* Hf2ZrSe4STe, sheet: PBE energy of mixing from Hf2ZrS5Te and Hf2ZrSe5Te as such sheets 1.594 meV/atom